First-principles data

Q: What does PBEsol give for Zn6GaAl3O12 in Cm?
A: The hole mass (harmonic mean over directions) is 1.175 m_e.

Task: estimate the r2SCAN result for Ba2ZrTiO6 in P4/mmm (uniaxial strain ε = +3% along [001]) (remark: doubtful).
Answer: hole mass (harmonic mean over directions) 1.336 m_e

Task: estimate the PBE+D3 result for SnCdO2 in P4mm (fixed SnZnO2 cell).
Answer: hole mass (harmonic mean over directions) 0.623 m_e

Task: estimate the GLLB-SC result for Ga5AlP6 in C222 (+2.4% biaxial strain in the (001) plane, other dimensions held).
Answer: hole mass (harmonic mean over directions) 0.280 m_e